Computed values

Within GAM, TiNbAlN in P-6m2 is found to have a near-Fermi-level density of states (DOS, window half-width ≈ 0.2 eV) of 0.444 states/eV per atom.

BaY4In5 in P4/mmm was studied in SOGGA (remark: doubtful), where its near-Fermi-level density of states (DOS, window half-width ≈ 0.2 eV) equals 0.582 states/eV per atom.

Within HSE03+SOC, the (110) surface of Sc3Ir2Cu in P4/mmm (8.9 Å film) is found to have a near-Fermi-level density of states (DOS, window half-width ≈ 0.2 eV) of 0.601 states/eV per atom.

Within HISS, the (100) surface of YRh2Ga2 in P4/nmm (4.2 Å film) (remark: doubtful) is found to have a near-Fermi-level density of states (DOS, window half-width ≈ 0.2 eV) of 0.534 states/eV per atom.

Within r2SCAN+D4, the (110) surface of Sr2Ca in I4/mmm (5.8 Å film) is found to have a near-Fermi-level density of states (DOS, window half-width ≈ 0.2 eV) of 1.153 states/eV per atom.

The (010) surface of SrPtZn in Pnma (6.7 Å film) was studied in r²SCAN, where its near-Fermi-level density of states (DOS, window half-width ≈ 0.2 eV) equals 0.343 states/eV per atom.

The (001) surface of Rh3In in Pmmn (9.5 Å film) was studied in r²SCAN, where its near-Fermi-level density of states (DOS, window half-width ≈ 0.2 eV) equals 1.194 states/eV per atom.

The (110) surface of Ag5Cu in P4/mmm (8.1 Å film) was studied in SOGGA (remark: doubtful), where its near-Fermi-level density of states (DOS, window half-width ≈ 0.2 eV) equals 0.302 states/eV per atom.